Simulation summary

SevenNet-l3i5+D3(BJ) (machine-learned potential) gives In₂LaO₆Sc (R3̄) (+1.6% uniaxial strain along [11-20]) a strain energy per atom of 1.916 meV/atom and a σ_uniaxial (tensile > 0) of 2.538 GPa.
AM05 predicts that AgAlF₆Tl₂ (Fm3̄m) has a mean atomic volume of 15.5 Å³ per atom.
r2SCAN meta-GGA gives Mg2Hg2RhNi (C2) a N(E) within ~0.4 eV of EF of 0.413 states/eV per atom, a Hill shear modulus of 42.44 GPa, a modulus of elasticity (Hill average) of 109.7 GPa, a frequency of the highest optical mode at Γ in the computed cell of 313.9 cm-1, a mixing energy relative to Mg₄RhNi and Hg₄RhNi in the I422 structure of -69.58 meV/atom and an isotropic Poisson ratio (VRH) of 0.292.
r2SCAN meta-GGA predicts that XA-type AlCoTi₂ (remark: doubtful) has a mean atomic volume of 14.4 Å³ per atom.
r2SCAN meta-GGA predicts that Al₂AsB₄P₅ (Cm) (remark: doubtful) has an effective mass of electrons of 0.38 mₑ.
rVV10 gives AgC₂N₃ (Cmcm) (remark: doubtful: it relaxed to a cell whose proportions differ from the given one's by over 8%) a direction-averaged hole mass mh (harmonic mean) of 1.344 mₑ.
HSE06 hybrid DFT gives IrSn2 (I4/mcm) an E_f of -0.30 eV/atom.
DFT (PBEsol) gives BrO₃Rb (R3m) a mean atomic volume of 17.6 Å³ per atom.